Simulation summary

Within HSE, near-interface In_Al in an a-Al₂O₃/a-InGa₃Zn₂O₈ stack (6-coordinated site (all O) in amorphous Al₂O₃, 5.2 Å away from interface 1) (remark: one site in one model) is found to have a net spin moment of the cell at charge 0 of 0.00 μB, a minimum bond length at the In atom (In–O bond), charge state 0 of 2.009 angstrom and an IAO charge on the indium atom (q = 0) of 1.31 e. interstitial H near SiO₂-covered polar faces of GaN (GaN side of interface 1 ((0001) Ga face, adjoining SiO₂), distance 1.2 Å, bonded neighbors 1 N for charge +1 and 1 Ga for charge -1) was studied in HSE (remark: one site in one model), where its net spin moment of the cell at charge +1 equals 0.00 μB, its minimum bond length at the H atom (H–N bond), charge state +1 equals 1.007 angstrom and its IAO charge on the hydrogen atom (q = +1) equals 0.26 e. near-interface Al vacancy in Al₂O₃/Al₀.₂₅Ga₀.₇₅N(0001) (depth 4.1 Å in Al₀.₂₅Ga₀.₇₅N, interface 2 = N-polar (0001̄) Al₀.₂₅Ga₀.₇₅N meeting Al₂O₃, 4 N nearest neighbours) was studied in HSE (remark: one site in one model; a broken-symmetry spin state), where its net spin moment of the cell at charge +1 equals 0.00 μB, its shortest distance between N atoms on opposite sides of the vacancy, charge state +1 equals 3.56 angstrom and its peak single-atom spin from Hirshfeld population analysis, on N, in the +1 charge state equals 0.77 μB. H interstitial close to the Si(001)/Si₂N₂O interface (5.6 Å deep in the Si from interface 1, bonds to 2 Si at charge +1 vs. 1 Si at charge -1) was studied in HSE (remark: one site in one model; its depth differs with its charge), where its net spin moment of the cell at charge -1 equals 0.00 μB, its minimum bond length at the H atom (H–Si bond), charge state -1 equals 1.695 angstrom and its IAO charge on the hydrogen atom (q = -1) equals -0.24 e. C on O's site with added H near the interface of amorphous Al2O3 on amorphous InGaZnO4 (3.5 Å into the amorphous InGaZnO4 from interface 2) was studied in HSE (remark: one site in one model), where its net spin moment of the cell at charge +3 equals 0.00 μB. one O2 molecule on free-standing monolayer h-BN with a triangular 16-atom hole (ten B and six N) whose 12 rim atoms are replaced by O (at the physisorption energy minimum on the upper face of the relaxed, face-asymmetric defect) was studied in RPBE-D3(0) on r2SCAN+rVV10 geometries, where its net spin magnetisation equals 2 μB. Within HSE, Si-site P complexed with H in the vicinity of the Si(001)–HfO₂ interface (at a depth of 8.5 Å in Si, measured from interface 1 between its upper (001) face and HfO₂) (remark: one site in one model) is found to have a net spin moment of the cell at charge +1 of 1 μB and a peak single-atom spin from Hirshfeld population analysis, on P, in the +1 charge state of 0.29 μB. an O vacancy with added H near the interface of orthorhombic Hf₀.₅Zr₀.₅O₂(100) on amorphous SiO₂ (5.9 Å from interface 1, on the orthorhombic Hf₀.₅Zr₀.₅O₂ side) was studied in HSE (remark: one site in one model), where its net spin moment of the cell at charge +1 equals 0.00 μB, its minimum bond length at the H atom (H–Zr bond), charge state +1 equals 2.122 angstrom and its IAO charge on the hydrogen atom (q = +1) equals -0.36 e.